DFT results

With RPBE//rev-vdW-DF2, we obtain for CO(ad) → C(ad) + O(ad) on Ir(211) (CO precoverage: 9.1 nm⁻²) (A = 1.09 nm²) a forward barrier Ea,fwd, referenced to the adsorbed reactant of 2.93 eV, a transition-state energy relative to the separately adsorbed products of 0.92 eV, an ETS relative to the gas-phase reactant of 2.05 eV and a TS energy shift, covered minus clean surface, gas-referenced of 1.66 eV.

With optB88-vdW//rev-vdW-DF2, we obtain for Mo–ring bond cleavage in Mo(cyclo[CCHCHCHCH])(CO)2(NO)* on Mo(110) to give adsorbed Mo(CO)2(NO) and adsorbed cyclo[CCHCHCHCH] (remark: the same calculation in rev-vdW-DF2 missed its lab check; a ligand is bound by another atom than usual; an adsorbate's ring lies on the surface, and has nearly left its metal; the barrier may be far too high, as the path may not begin at the reactant's lowest pose) a forward barrier Ea,fwd, referenced to the adsorbed reactant of 1.25 eV.

With optB88-vdW//rev-vdW-DF2, we obtain for the reaction cyclo[C(CH3)CH2CH2CHCH]* → MeCpH* + H* on Hf/N-terminated HfN(100) (MeCpH: 1-methylcyclopentadiene) (remark: the same calculation in rev-vdW-DF2 missed its lab check) a forward barrier Ea,fwd, referenced to the adsorbed reactant of 1.17 eV.

Calculations on the reaction Ru(EtCp)(dmpd)* → Ru(dmpd)* + (EtCp)* on Ru(10-15) precovered with 1.2 dmpd per nm² (1.69 nm² cell, dmpd: 2,4-dimethylpentadienyl) with rev-vdW-DF2 (remark: this method missed its lab check on clean surfaces' barriers; the barrier may be far too high, as the path may not begin at the reactant's lowest pose) yield a forward barrier Ea,fwd, referenced to the adsorbed reactant of 0.55 eV and an ETS relative to the gas-phase reactant of -1.62 eV.